When aqueous-phase Ge–O bond scission by HF + H3O⁺ in the GeO2 model cluster GeCl2(OH)-OGeH3 (3 additional explicit water molecules, 1 M preassociated etchant, associative pathway) is calculated with B3LYP-D4/C-PCM (remark: this method missed its lab check), the G(top) − G(bottom) at 25 °C for the two points that set the ωB97M-V barrier is 37.3 kJ/mol.
When the reaction Si(OH)3-OZr(OH)3 + H2O assisted by H3PO4 (aqueous Si–O cleavage, Zr silicate cluster model) (3 extra explicit H2O, [etchant] = 1 M, associative pathway) is calculated with B3LYP-D4/C-PCM (remark: this method missed its lab check; the metal has fewer neighbors than in many solids, so may react far more easily than its film; the metal may hold too few waters; forms with a further bridge, which can be much lower, were left out), the G(top) − G(bottom) at 25 °C for the two points that set the ωB97M-V barrier is 102.0 kJ/mol.
When the aqueous cleavage of the Ge-O bond of Ge(OH)3-OSiH3 (a cluster model of SiGe's oxide) by acetic acid (3 extra explicit H2O, [etchant] = 1 M, associative pathway) is calculated with B3LYP-D4/C-PCM (remark: this method missed its lab check), the G(top) − G(bottom) at 25 °C for the two points that set the ωB97M-V barrier is 53.1 kJ/mol.
When the wet-etch step in which aqueous HF cleaves the Si-H bond of SiGe (modeled as the cluster Si(GeH3)3-H) (3 extra explicit H2O, [etchant] = 1 M, associative pathway) is calculated with B3LYP-D4/C-PCM (remark: this method missed its lab check), the G(top) − G(bottom) at 25 °C for the two points that set the ωB97M-V barrier is 98.6 kJ/mol.
We ran B3LYP-D4/C-PCM on the aqueous oxidation of the Si-Si bond of SiH2(OH)-Si(SiH3)(GeH3)2 (a cluster model of SiGe) by peracetic acid (stepwise oxidative pathway, 1 M etchant, 3 added explicit waters) (remark: this method missed its lab check) and found that its G(top) − G(bottom) at 25 °C for the two points that set the ωB97M-V barrier is 72.9 kJ/mol.
We ran B3LYP-D4/C-PCM on the aqueous cleavage of the Ge-H bond of Ge(GeH3)2(OH)-H (a cluster model of germanium) by HF (3 further explicit waters, etchant at 1 mol/L, direct path with no adduct) (remark: this method missed its lab check; ωB97M-V's barriers for Ge and SiGe are far above those from measured etch rates) and found that its G(top) − G(bottom) at 25 °C for the two points that set the ωB97M-V barrier is 122.8 kJ/mol.
When aqueous acid attack by H3O⁺ on cluster-modeled GaN (GaCl2(H2O)-NH2) with hydrolytic Ga-N bond rupture (3 more waters included explicitly, 1 mol dm⁻³ etchant, proceeds by hydrolysis) is calculated with B3LYP-D4/C-PCM (remark: this method missed its lab check; the metal has fewer neighbors than in many solids, so may react far more easily than its film; the metal may hold too few waters; ωB97M-V's barriers on metals are below measured ones), the G(top) − G(bottom) at 25 °C for the two points that set the ωB97M-V barrier is 58.4 kJ/mol.
We ran B3LYP-D4/C-PCM on the aqueous cleavage of the Si-Si bond of Si(OSiH3)2(SiH3)-SiH3 (a cluster model of silicon under its native oxide) by F⁻ (3 extra explicit H2O, [etchant] = 1 M, associative pathway) (remark: this method missed its lab check; rough, as its top isn't a saddle) and found that its G(top) − G(bottom) at 25 °C for the two points that set the ωB97M-V barrier is 72.9 kJ/mol.